{"formula": "Ru(0001), with a full layer of H in fcc hollows", "case": "tricarbonyl(trimethylenemethane)ruthenium adsorbed, 1.01 nm² cell", "xc": "r2SCAN+rVV10", "shortest oxygen–ruthenium distance, from the molecule to the surface [Å]": 3.56, "net charge of the adsorbed molecule by Bader charge analysis [e]": -0.03}